Computed values

HfTeSe in P21/m / r²SCAN+rVV10 / density: 7.45 g/cm³ / energy above competing phases: 10 meV/atom / cohesive energy: 5.22 eV/atom / states at Fermi level: 0.02 per eV per atom
WSe2 in P63/mmc, (0001) surface / r²SCAN+rVV10 / semilocal electron affinity: 3.96 eV / semilocal ionisation energy: 4.83 eV; vs experiment: ionisation energy = 5.3 eV ((0001) face, photoemission); WSe2 (P63/mmc): electron affinity = 4 eV (n-type)
tetragonal MgAs4 in P4_12_12 / G0W0@r²SCAN / theoretical band gap by G0W0: 1.58 eV
rhombohedral Li8As2Se in R-3m / DFT-HSE06 / theoretical least direct gap: 2.62 eV / theoretical band gap with spin-orbit coupling: 1.87 eV